Simulation summary

Calculations on a neutral vacancy on the Mg sublattice in ZnCd$_{2}$MgS$_{4}$ in Pm, no. 6 (-1.2% biaxial strain in the (001) plane ({10-10} of the parent hexagonal lattice), 32-atom supercell, relative to the pure elements) with DFT-r2SCAN (remark: doubtful: it includes the strain energy of another functional's geometry) yield a formation energy of 6.1 eV.

With r2SCAN+rVV10, we obtain for a neutral Te interstitial in BiSb3SeTe5 in Cm (30-atom cell, from the pure elements) (remark: doubtful: it includes the strain energy of another functional's geometry) a formation energy of 2.4 eV.

Calculations on a neutral vacancy on the Ge sublattice (next to 3 Ge and 1 Si) in ordered Ge$_{0.25}$Si$_{0.75}$ in P2$_{1}$/m, no. 11 (in the germanium-rich limit, using a cell of 32 atoms) with MACE-MPA-0 (machine-learned potential) yield a formation energy of 2.2 eV.

With DFT-PBEsol, we obtain for a neutral In interstitial in In6P3As2Sb in P-4m2 (24-atom cell, from the pure elements) (remark: doubtful) a formation energy of 1.8 eV.

Calculations on a neutral Zr antisite on the Hf site in ZrHf$_{2}$C$_{3}$ in P-3m1, no. 164 (24-atom cell, chemical potentials of the pure elements) with MACE-MPA-0 (machine-learned potential) yield a formation energy of 0.3 eV.

Calculations on a neutral Te vacancy (next to 3 W) in WNbTe4 in P-6m2 (24-atom supercell, referenced to the pure elements) with rev-vdW-DF2 yield a formation energy of 3.2 eV.

With DFT (LDA), we obtain for a neutral Re antisite on the Mo site (site 1 of 3) in ReMo$_{3}$S$_{7}$Te in P3m1, no. 156 (36-atom cell, chemical potentials of the pure elements) (remark: doubtful: it includes the strain energy of another functional's geometry) a formation energy of 1.9 eV.

Calculations on a neutral C interstitial in magnesite (MgCO3) in R-3c (30-atom cell, from the pure elements) with DFT-PBEsol yield a formation energy of 5.7 eV.

With PET-MAD-S 1.6 (machine-learned potential), we obtain for a neutral B vacancy (site 1 of 2) in Mg2AlB6 in P6/mmm (36-atom cell, from the pure elements) a formation energy of 2.5 eV.

Calculations on a neutral H interstitial in PtCoSi$_{2}$ in Pmn2$_{1}$, no. 31 (32-atom cell, chemical potentials of the pure elements) with PET-OMat-S (machine-learned potential) yield a formation energy of 0.6 eV.

Calculations on a neutral C vacancy in LuNi2B2C in I4/mmm (30-atom cell, from the pure elements) with PET-MAD-S 1.6 (machine-learned potential) yield a formation energy of 1.1 eV.

Calculations on a neutral Cl vacancy in LuBi2O4Cl in P4/mmm (32-atom cell, from the pure elements) with DFT-PBE yield a formation energy of 3.1 eV.

Calculations on a neutral Se vacancy in Mg3HgS3Se in Pm (32-atom cell, from the pure elements) with revTPSS (remark: doubtful: it includes the strain energy of another functional's geometry) yield a formation energy of 1.3 eV.

Calculations on a neutral Sb interstitial in Sb4Se3Te3 in P-1 (30-atom cell, from the pure elements) with PBEsol+D3(BJ) (remark: doubtful: it includes the strain energy of another functional's geometry) yield a formation energy of 1.6 eV.

Calculations on a neutral vacancy on the Ta sublattice in TaHfC$_{2}$ in R-3m, no. 166 (28-atom cell, chemical potentials of the pure elements) with DFT (LDA) yield a formation energy of 6.8 eV.

Calculations on a neutral Si antisite on the C site in wurtzite silicon carbide (C-rich chemical potentials, 36 atoms per supercell, biaxial ε$_{∥}$ = -0.75% in (0001)) with RPBE (remark: doubtful: it includes the strain energy of another functional's geometry) yield a formation energy of 5.4 eV.

With DFT (LDA), we obtain for a neutral Se vacancy in TaWS2Se2 in P-6m2 (24-atom cell, from the pure elements) (remark: doubtful: it includes the strain energy of another functional's geometry) a formation energy of 2.6 eV.

With optB88-vdW, we obtain for neutral interstitial Pt in PtSnSe$_{4}$ in P-3m1, no. 164 (24-atom cell, chemical potentials of the pure elements) (remark: doubtful: it includes the strain energy of another functional's geometry) a formation energy of 1.7 eV.

With RPBE, we obtain for a neutral vacancy on the Si sublattice in Ni$_{2}$YSi$_{2}$ in I4/mmm, no. 139 (25-atom cell, chemical potentials of the pure elements) (remark: doubtful: it includes the strain energy of another functional's geometry) a formation energy of 2.7 eV.

With DFT (LDA), we obtain for a neutral Zr vacancy (next to 6 N) in Hf3Zr2CN4 in Cm (30-atom cell, from the pure elements) (remark: doubtful: it includes the strain energy of another functional's geometry) a formation energy of 3.6 eV.

Calculations on a neutral Sc antisite on the Ga site in GaTa$_{2}$Sc$_{2}$As in F222, no. 22 (36-atom cell, chemical potentials of the pure elements) with r2SCAN+D3(BJ) (remark: doubtful: it includes the strain energy of another functional's geometry) yield a formation energy of 2.6 eV.

With DFT-PBEsol, we obtain for a neutral vacancy on the Ge sublattice in SnZn$_{2}$GeO$_{6}$ in R3, no. 146 (40-atom cell, chemical potentials of the pure elements) a formation energy of 10.7 eV.

Calculations on a neutral Co-on-Hf antisite in HfCoNiSi2 in C2/m (30-atom cell, from the pure elements) with DFT-r2SCAN yield a formation energy of 3.4 eV.

With DFT (LDA), we obtain for a neutral vacancy on the N sublattice in anti-rutile dititanium nitride (in the titanium-rich limit, using a cell of 24 atoms) (remark: doubtful: it includes the strain energy of another functional's geometry) a formation energy of 0.4 eV.

Calculations on a neutral vacancy on the Se sublattice (next to 1 Bi and 2 In) in a sheet of InBiSe$_{3}$ (20-atom cell, chemical potentials of the pure elements) with DFT-PBE yield a formation energy of 1.8 eV.

Calculations on a neutral vacancy on the O sublattice (site 2 of 8) in ordered Hf$_{0.25}$Ti$_{0.75}$O$_{2}$ in Pm, no. 6 (24-atom cell, chemical potentials of the pure elements) with DFT-r2SCAN (remark: doubtful: it includes the strain energy of another functional's geometry) yield a formation energy of 6.6 eV.

With DFT (LDA), we obtain for a neutral vacancy on the Sb sublattice (site 1 of 2) in GeBi$_{2}$Sb$_{2}$Te$_{7}$ in P3m1, no. 156 (36-atom cell, chemical potentials of the pure elements) (remark: doubtful: it includes the strain energy of another functional's geometry) a formation energy of 2.5 eV.

With PET-OMAD-S (machine-learned potential), we obtain for a neutral vacancy on the Cu sublattice (site 2 of 4) in Cu$_{5}$Mg$_{3}$ in C222, no. 21 (in the magnesium-rich limit, using a cell of 32 atoms) a formation energy of 0.6 eV.

Calculations on a neutral vacancy on the Mn sublattice in manganese phosphide in Pnma, no. 62 (in the phosphorus-rich limit, using a cell of 32 atoms) with DFT-PBEsol yield a formation energy of 0.5 eV.

Calculations on a neutral vacancy on the Pb sublattice (site 2 of 2) in Sn$_{2}$Pb$_{3}$S$_{5}$ in C2/m, no. 12 (30-atom cell, chemical potentials of the pure elements) with DFT-r2SCAN (remark: doubtful) yield a formation energy of 1.0 eV.

Calculations on a neutral vacancy on the Si sublattice (next to 1 Ge, 1 Si and 2 Sn) in Sn$_{2}$GeSi$_{9}$ in P31m, no. 157 (36-atom cell, chemical potentials of the pure elements) with r2SCAN+rVV10 (remark: doubtful) yield a formation energy of 1.7 eV.

With DFT-PBE, we obtain for a neutral B interstitial in NbYBe$_{2}$Si$_{2}$ in P-3m1, no. 164 (24-atom supercell, +2% in-plane biaxial strain, (0001)-oriented in the ordered crystal's frame, pure-element reservoirs) (remark: doubtful: it includes the strain energy of another functional's geometry) a formation energy of 1.5 eV.